Simulation summary

With r2SCAN ΔSCF on r2SCAN+rVV10 geometries, we obtain for a C atom (in C6H18HfN3; bonded to 3 H and N; one of 6 alike) of the adsorbed product of the step Hf(NMe2)4 → Hf(NMe2)3* + NMe2* on pristine (-111) facet of m-HfO2 (adsorption density 0.76 nm⁻²) (remark: not checked against measurements; the product may have lower forms) a core-level C 1s binding-energy shift relative to C bonded to 3 H and N in gaseous Hf(NMe2)4, a mean over 8 such atoms of 0.07 eV, a ΔEIS(C 1s) relative to C bonded to 3 H and N in gaseous Hf(NMe2)4, averaged over 8 such atoms of 0.95 eV and a final-state part of the C 1s binding-energy shift vs. the mean of 8 C atoms bonded to 3 H and N in gas-phase Hf(NMe2)4 of -0.88 eV.

With RPBE ΔSCF on r2SCAN+rVV10 geometries, we obtain for a C atom (in CO; bonded to O, and to 3 Cu of the surface) of the adsorbed product of the step CoCp(CO)2 → Co(C5H5)(CO)* + CO* on bare Cu(111) (coverage 1.14 per nm²) (remark: not checked against measurements; not fully relaxed in its magnetic state; the product may have lower forms) a C 1s CLS (ref. C bonded to O and Co in gaseous Co(C5H5)(CO)2, work function of the adsorbate-free surface added) of -2.37 eV.

Calculations on a C atom (in C2H5; bonded to 3 H and C) of reacted ZnEt2 (split into C2H5Zn (on O) and C2H5 (on Zn)) on hydroxylated wurtzite ZnO(0001), with 5.6 bridging OH per nm² (coverage 0.92 per nm²) with r2SCAN ΔSCF on r2SCAN+rVV10 geometries (remark: not checked against measurements; the slab has an unscreened polarization field; other products may be lower) yield a C 1s core-level shift (CLS) relative to C bonded to 3 H and C in gas-phase ZnEt2 of -2.68 eV, an initial-state part of the C 1s shift (relative to C bonded to 3 H and C in gaseous ZnEt2) of -1.18 eV and a screening contribution to the C 1s CLS vs. C bonded to 3 H and C in gas-phase diethylzinc of -1.50 eV.

With PBEsol ΔSCF on r2SCAN+rVV10 geometries, we obtain for a C atom (bonded to 3 H and B; one of 3 alike) of intact adsorbed BMe3 on Ir(111), with a quarter layer of O in fcc hollows (2×2) (coverage 0.98 per nm²) (remark: not checked against measurements) a core-level C 1s binding-energy shift (relative to C bonded to 3 H and B in gaseous BMe3, after adding the adsorbate-free surface's work function) of -2.26 eV.

Calculations on a C atom (in C6H18N3Sn; bonded to 3 H and N; one of 6 alike) of reacted Sn(NMe2)4 (split into C6H18FN3Sn (with F from the slab, with no bond to the surface) and C2H6N (on Si)) on Si(100)-(2×1) with the dangling bond of every dimer atom saturated by one F (adsorption density 0.85 nm⁻²) with r2SCAN ΔSCF on r2SCAN+rVV10 geometries (remark: not checked against measurements; other products may be lower) yield a C 1s binding energy shift with respect to C bound to 3 H and one N in gas-phase TDMASn of 0.49 eV, a ΔBE_initial(C 1s) vs. C bonded to 3 H and N in Sn(NMe2)4(g) of 1.40 eV and a core-hole screening contribution to the carbon 1s shift relative to C bonded to 3 H and N in gaseous Sn(NMe2)4 of -0.91 eV.

Calculations on a C atom (bonded to 2 H and 2 C; one of 2 alike) of intact adsorbed BuOH on clean W(110) surface (adsorption density 0.88 nm⁻²) with RPBE ΔSCF on r2SCAN+rVV10 geometries (remark: not checked against measurements) yield a core-level C 1s binding-energy shift (relative to C bonded to 2 H and 2 C in gaseous BuOH, a mean over 2 such atoms, after adding the adsorbate-free surface's work function) of -0.64 eV.

With r2SCAN ΔSCF on r2SCAN+rVV10 geometries, we obtain for a C atom (in a molecule with no bond to the surface; bonded to 3 H and C; one of 3 alike) of intact adsorbed (3-aminopropyl)triethoxysilane on hydroxylated α-Al2O3(0001), with 15.3 bridging OH per nm² (coverage 0.73 per nm²) (remark: not checked against measurements) a core-level C 1s binding-energy shift (relative to C bonded to 3 H and C in gaseous APTES) of -0.26 eV, an initial-state part of the C 1s shift (relative to C bonded to 3 H and C in gaseous APTES) of 0.55 eV and a final-state (screening) part of the C 1s shift (relative to C bonded to 3 H and C in gaseous APTES) of -0.81 eV.

Calculations on a C atom (in C5H7O2; bonded to O and 2 C; one of 2 alike) of reacted acetylacetone (enol) (split into C5H7O2 (on Sn) and H (on O)) on clean (110) face of SnO2 in the rutile structure (adsorption density 0.78 nm⁻²) with HSE06 ΔSCF on r2SCAN+rVV10 geometries (remark: not checked against measurements; other products may be lower; less sure, as electrons probably drifted into a level that the hole pulls down) yield a core-level C 1s binding-energy shift relative to C bonded to O and 2 C in gaseous Hacac, C-O 1.25 Å, C-C 1.43 to 1.50 Å of 0.14 eV.